First-principles data

Q: What does DFT (r2SCAN) give for a (0001) film of Co2Se3 (about 10 Å thick, with Cr for the outermost Co) (remark: doubtful: a label or description may not fit the structure that was computed)?
A: The maximum atom-resolved spin moment is 2.947 μB.

Q: What does HSE06+D3(BJ) give for a sheet of InGaSe3 (P21/m) (2 layers)?
A: The computed energy band gap is 1.9 eV.